DFT (PBEsol) run on RbInH4 in I-4m2 (remark: doubtful) finished: mean distance to the nearest neighbour = 1.961 Å, lattice constant a = 7.063 Å, mean distance from the In site to its 4 nearest neighbours = 1.768 Å
DFT (PBEsol) run on BiSbSe3, sheet, +4.8% biaxial strain in its plane finished: mean distance to the nearest neighbour = 2.890 Å, height between the outermost atoms = 6.561 Å, shortest distance from Bi to its first shell of neighbours = 2.876 Å, longest distance from Bi to its first shell of neighbours = 3.085 Å
DFT (PBE) run on α-ThSi2-type strontium disilicide, +3% equibiaxial strain in (110), other strain components zero finished: mean distance to the nearest neighbour = 2.680 Å, shortest distance from Si to its first shell of neighbours = 2.379 Å, longest distance from Si to its first shell of neighbours = 2.556 Å
r2SCAN meta-GGA run on CoPtSi4 in R-3m, on the lattice of CoNiSi4 finished: mean distance to the nearest neighbour = 2.238 Å, mean distance from the Pt site to its 8 nearest neighbours = 2.382 Å